Calculated properties

Formula & Space group & System & Functional & Remark & Result \\
\hline
orthorhombic Fe3B & Pnma, orthorhombic & - & SCAN+rVV10 & doubtful: it includes the strain energy of another functional's geometry & formation enthalpy -0.22 eV atom⁻¹ \\
CaMg11Pd & C2/m, monoclinic & neutral Pd monovacancy, 52-site supercell & DFT-r2SCAN & - & mean radial shift ⟨Δr⟩ of the defect's first neighbours (negative if inward) 0.068 Å; max. displacement of host atoms 0.167 Å \\
InGaAsSb & I212121 & Ge substituting for As, 25% Ge & DFT-HSE06 & - & theoretical energy gap between occupied and unoccupied states 0.000 eV \\
BaAu2GaSi & P4/nmm & - & DFT-HSE06 & doubtful: it includes the strain energy of another functional's geometry & formation enthalpy -0.51 eV atom⁻¹ \\